First-principles data

Calculations on PdTeSe3 (P-1) with r²SCAN+rVV10 yield a modulus of rigidity (G) of 13.7 GPa, a Young's modulus (Y) of 34.6 GPa, a lateral contraction ratio ν of 0.27, a ρ of 5.83 g cm⁻³, a bulk modulus of 21.7 GPa and a universal anisotropy factor AU of 4.6.
With r2SCAN meta-GGA, we obtain for ZnIn5S8 (F-43m) a modulus of rigidity (G) of 19.5 GPa, a Young's modulus (Y) of 53.5 GPa, a lateral contraction ratio ν of 0.37, a ρ of 4.68 g cm⁻³, a bulk modulus of 69.4 GPa and a universal anisotropy factor AU of 0.96.
With r2SCAN meta-GGA, we obtain for EuNi2Ge2 (I4/mmm) a modulus of rigidity (G) of 44.1 GPa, a Young's modulus (Y) of 115 GPa, a lateral contraction ratio ν of 0.30, a ρ of 8.17 g cm⁻³, a bulk modulus of 95.2 GPa and a universal anisotropy factor AU of 0.42.
With r2SCAN meta-GGA, we obtain for Ba2Pd2Ag (Immm) a modulus of rigidity (G) of 17.7 GPa, a Young's modulus (Y) of 47.4 GPa, a lateral contraction ratio ν of 0.34, a ρ of 7.36 g cm⁻³, a bulk modulus of 49.0 GPa and a universal anisotropy factor AU of 0.50.
Calculations on C18H20O8P2Pb (C2) with r²SCAN+rVV10 yield a modulus of rigidity (G) of 10.0 GPa, a Young's modulus (Y) of 25.9 GPa, a lateral contraction ratio ν of 0.30, a ρ of 2.22 g cm⁻³, a bulk modulus of 19.2 GPa and a universal anisotropy factor AU of 3.3.
Calculations on Ti2Nb3B6 (Cmmm) with r2SCAN meta-GGA yield a modulus of rigidity (G) of 218 GPa, a Young's modulus (Y) of 511 GPa, a lateral contraction ratio ν of 0.17, a ρ of 6.34 g cm⁻³, a bulk modulus of 259 GPa and a universal anisotropy factor AU of 0.09.
With r²SCAN+U, we obtain for CoTiF6 (R-3) a modulus of rigidity (G) of 28.0 GPa, a Young's modulus (Y) of 56.9 GPa, a lateral contraction ratio ν of 0.02, a ρ of 3.50 g cm⁻³, a bulk modulus of 15.1 GPa and a universal anisotropy factor AU of 4.0.
With r2SCAN meta-GGA, we obtain for Sr2Ag6Zn (P-3m1) a modulus of rigidity (G) of 13.7 GPa, a Young's modulus (Y) of 38.1 GPa, a lateral contraction ratio ν of 0.39, a ρ of 7.42 g cm⁻³, a bulk modulus of 59.0 GPa and a universal anisotropy factor AU of 2.8.
With r2SCAN meta-GGA, we obtain for TaWGe (P-62m) a modulus of rigidity (G) of 113 GPa, a Young's modulus (Y) of 294 GPa, a lateral contraction ratio ν of 0.30, a ρ of 15.2 g cm⁻³, a bulk modulus of 243 GPa and a universal anisotropy factor AU of 0.17.
Calculations on SrNi2Ga2 (Fddd) with r2SCAN meta-GGA yield a modulus of rigidity (G) of 13.3 GPa, a Young's modulus (Y) of 37.5 GPa, a lateral contraction ratio ν of 0.42, a ρ of 6.13 g cm⁻³, a bulk modulus of 70.5 GPa and a universal anisotropy factor AU of 4.6.
With r2SCAN meta-GGA, we obtain for FeSnOS (P4/nmm) a modulus of rigidity (G) of 35.5 GPa, a Young's modulus (Y) of 89.1 GPa, a lateral contraction ratio ν of 0.26, a ρ of 5.29 g cm⁻³, a bulk modulus of 42.7 GPa and a universal anisotropy factor AU of 3.3.
Calculations on MgNb2S4 (Pnnm) with r2SCAN meta-GGA yield a modulus of rigidity (G) of 61.0 GPa, a Young's modulus (Y) of 150 GPa, a lateral contraction ratio ν of 0.23, a ρ of 4.44 g cm⁻³, a bulk modulus of 92.2 GPa and a universal anisotropy factor AU of 0.21.
With r2SCAN meta-GGA, we obtain for Ti8GeSb2 (C2/m) a modulus of rigidity (G) of 57.2 GPa, a Young's modulus (Y) of 148 GPa, a lateral contraction ratio ν of 0.29, a ρ of 6.05 g cm⁻³, a bulk modulus of 117 GPa and a universal anisotropy factor AU of 0.74.
With r2SCAN meta-GGA, we obtain for SrMg8Zn4 (I4/mmm) a modulus of rigidity (G) of 31.8 GPa, a Young's modulus (Y) of 77.4 GPa, a lateral contraction ratio ν of 0.22, a ρ of 3.35 g cm⁻³, a bulk modulus of 45.9 GPa and a universal anisotropy factor AU of 0.17.
With r²SCAN+rVV10, we obtain for HfTa2Se4S2 (Pm) a modulus of rigidity (G) of 25.0 GPa, a Young's modulus (Y) of 63.3 GPa, a lateral contraction ratio ν of 0.27, a ρ of 7.59 g cm⁻³, a bulk modulus of 34.0 GPa and a universal anisotropy factor AU of 6.8.
Calculations on Hf2NiSi (P2_1/m) with r2SCAN meta-GGA yield a modulus of rigidity (G) of 79.1 GPa, a Young's modulus (Y) of 203 GPa, a lateral contraction ratio ν of 0.29, a ρ of 10.9 g cm⁻³, a bulk modulus of 158 GPa and a universal anisotropy factor AU of 1.3.
Calculations on Er2FeC4 (Ibam) with r2SCAN meta-GGA yield a modulus of rigidity (G) of 73.4 GPa, a Young's modulus (Y) of 191 GPa, a lateral contraction ratio ν of 0.30, a ρ of 8.36 g cm⁻³, a bulk modulus of 158 GPa and a universal anisotropy factor AU of 1.1.
Calculations on C8H21NO4S (P-1) with r²SCAN+rVV10 yield a modulus of rigidity (G) of 5.9 GPa, a Young's modulus (Y) of 15.2 GPa, a lateral contraction ratio ν of 0.28, a ρ of 1.36 g cm⁻³, a bulk modulus of 10.5 GPa and a universal anisotropy factor AU of 3.1.
With r2SCAN meta-GGA, we obtain for V2GeC (R3m) a modulus of rigidity (G) of 111 GPa, a Young's modulus (Y) of 281 GPa, a lateral contraction ratio ν of 0.27, a ρ of 6.62 g cm⁻³, a bulk modulus of 201 GPa and a universal anisotropy factor AU of 0.41. Experimentally, V2GeC (MAX phase, P63/mmc) has a bulk modulus of 165 GPa. Experimentally, V2GeC (P63/mmc) has a density of 6.49 g/cm³ (theoretical density from lattice parameters).
Calculations on AgGe2BO6 (C2/c) with r2SCAN meta-GGA yield a modulus of rigidity (G) of 37.1 GPa, a Young's modulus (Y) of 95.5 GPa, a lateral contraction ratio ν of 0.29, a ρ of 4.74 g cm⁻³, a bulk modulus of 65.9 GPa and a universal anisotropy factor AU of 1.6.
With r2SCAN meta-GGA, we obtain for LaMn2Si2 (I4/mmm) a modulus of rigidity (G) of 67.8 GPa, a Young's modulus (Y) of 161 GPa, a lateral contraction ratio ν of 0.19, a ρ of 5.48 g cm⁻³, a bulk modulus of 86.8 GPa and a universal anisotropy factor AU of 0.13.
With r2SCAN meta-GGA, we obtain for α-TeO2 (P4_12_12) a modulus of rigidity (G) of 20.4 GPa, a Young's modulus (Y) of 52.2 GPa, a lateral contraction ratio ν of 0.28, a ρ of 5.86 g cm⁻³, a bulk modulus of 39.9 GPa and a universal anisotropy factor AU of 9.3. In experiments on it, the shear modulus is 20.42 GPa (tetragonal, 293 K, Hill average from single-crystal constants, ultrasonic pulse), the Young's modulus is 45 GPa, the Poisson's ratio is 0.303 (tetragonal, 293 K, Hill average from single-crystal constants, ultrasonic pulse), the density is 5.9 g/cm³ and the bulk modulus is 44.4 GPa (paratellurite, powder, isothermal, diamond anvil cell XRD).
Calculations on Y2HfS5 (Pnma) with r2SCAN meta-GGA yield a modulus of rigidity (G) of 49.7 GPa, a Young's modulus (Y) of 126 GPa, a lateral contraction ratio ν of 0.27, a ρ of 5.29 g cm⁻³, a bulk modulus of 91.1 GPa and a universal anisotropy factor AU of 0.09.
Calculations on Sr2Ni2GeN (Immm) with r2SCAN meta-GGA yield a modulus of rigidity (G) of 39.0 GPa, a Young's modulus (Y) of 100 GPa, a lateral contraction ratio ν of 0.29, a ρ of 5.48 g cm⁻³, a bulk modulus of 73.3 GPa and a universal anisotropy factor AU of 1.3.
With r2SCAN meta-GGA, we obtain for Hf4C2SbTe (P-6m2) a modulus of rigidity (G) of 85.6 GPa, a Young's modulus (Y) of 216 GPa, a lateral contraction ratio ν of 0.26, a ρ of 11.7 g cm⁻³, a bulk modulus of 153 GPa and a universal anisotropy factor AU of 0.44.
Calculations on Ag6InSb (Pmm2) with r2SCAN meta-GGA yield a modulus of rigidity (G) of 25.4 GPa, a Young's modulus (Y) of 69.4 GPa, a lateral contraction ratio ν of 0.37, a ρ of 9.71 g cm⁻³, a bulk modulus of 88.1 GPa and a universal anisotropy factor AU of 0.22.
Calculations on Sb2O(SO4)(TeO3) (P-1) with r2SCAN meta-GGA yield a modulus of rigidity (G) of 18.5 GPa, a Young's modulus (Y) of 48.0 GPa, a lateral contraction ratio ν of 0.29, a ρ of 4.78 g cm⁻³, a bulk modulus of 37.0 GPa and a universal anisotropy factor AU of 1.7.
With r²SCAN+rVV10, we obtain for Cs2Cd2Te2S (C2/m) a modulus of rigidity (G) of 10.5 GPa, a Young's modulus (Y) of 27.1 GPa, a lateral contraction ratio ν of 0.29, a ρ of 5.01 g cm⁻³, a bulk modulus of 21.1 GPa and a universal anisotropy factor AU of 0.99.
With r2SCAN meta-GGA, we obtain for Y4GeAs2 (I-42d) a modulus of rigidity (G) of 37.4 GPa, a Young's modulus (Y) of 96.5 GPa, a lateral contraction ratio ν of 0.29, a ρ of 5.70 g cm⁻³, a bulk modulus of 76.4 GPa and a universal anisotropy factor AU of 0.27.
Calculations on Ta3Nb7 (C2/m) with r2SCAN meta-GGA yield a modulus of rigidity (G) of 41.1 GPa, a Young's modulus (Y) of 115 GPa, a lateral contraction ratio ν of 0.40, a ρ of 11 g cm⁻³, a bulk modulus of 184 GPa and a universal anisotropy factor AU of 0.43.
With r2SCAN meta-GGA, we obtain for ZrTiPd2Cu2In2 (P-4m2) a modulus of rigidity (G) of 40.8 GPa, a Young's modulus (Y) of 112 GPa, a lateral contraction ratio ν of 0.37, a ρ of 8.96 g cm⁻³, a bulk modulus of 143 GPa and a universal anisotropy factor AU of 3.0.
Calculations on Y7In3N2 (Cmmm) with r2SCAN meta-GGA yield a modulus of rigidity (G) of 52.0 GPa, a Young's modulus (Y) of 127 GPa, a lateral contraction ratio ν of 0.23, a ρ of 5.93 g cm⁻³, a bulk modulus of 76.5 GPa and a universal anisotropy factor AU of 0.20.